Computed values

crystal  symmetry  system  theory  density of states within about 0.4 eV of the Fermi level [states/eV per atom]
orthorhombic Sr5MgZn2  Fmmm  Zr atom occupying a Sr lattice site (9-fold site), substitution level 1/20  BEEF-vdW  1.102